Simulation summary

One Ne atom in Si44N62H26 model of a-SiN:H with 20% hydrogen content was studied in transition-state theory on r²SCAN+rVV10 (remark: not checked against measurements; the glass is a bond-switching model; uncertain by an order of magnitude or more; a real film may be far more permeable; in some cells the barrier is only a lower bound for its path, or the top is approximate, as no saddle converged), where its log10 P (P in mol m⁻¹ s⁻¹ Pa⁻¹, dilute gas, 25 °C, median of 5 cells) equals -33.7, its log10 P (P in mol m⁻¹ s⁻¹ Pa⁻¹, dilute gas, 200 °C, median of 5 cells) equals -26.4 and its log10 P (P in mol m⁻¹ s⁻¹ Pa⁻¹, dilute gas, 400 °C, median of 5 cells) equals -22.7. Within scalar-relativistic LDA, a two-atom system of uncharged H and Pb in free space (state: lowest found, energy reference: free atoms) (remark: not checked against measurements; lacks spin-orbit coupling, which matters here) is found to have an energy relative to the separated atoms at R = 1 Å of 10.51 eV, an energy relative to the separated atoms at R = 1.1 Å of 5.549 eV, an energy relative to the separated atoms at R = 1.2 Å of 2.301 eV, an energy relative to the separated atoms at R = 1.3 Å of 0.180 eV, an energy relative to the separated atoms at R = 1.4 Å of -1.186 eV and an energy relative to the separated atoms at R = 1.5 Å of -2.042 eV. Within B2GP-PLYP-D3(BJ)//ωB97X-D3(BJ), gaseous TiCl⁺ (triplet, cation of: titanium monochloride) (remark: the singlet is spin-contaminated, so the true gap is probably about twice this) is found to have a S–T gap E_singlet − E_triplet (without ZPVE) of 0.46 eV. 1T-HfSe2 monolayer, free-standing, with one top-side Se point vacancy and one Al atom (adsorbed from above) was studied in r²SCAN+rVV10, where its Bader charge of Al equals 0.58 e, its Hirshfeld spin moment of Al equals 0.49 μ_B, its spin moment of the whole cell (N↑ − N↓) equals 1 μ_B, its minimum Al–Se distance equals 2.58 Å and its minimum Al–Hf distance equals 3.01 Å.